DFT results

Q: What does DFT (r2SCAN) give for a freestanding 0.67-nm-thick (010)-oriented thin film of orthorhombic NiSi (space group Pnma) (thickness of 4 atomic planes) (remark: this method missed its lab check on elements' work functions)?
A: The work function is 4.83 eV.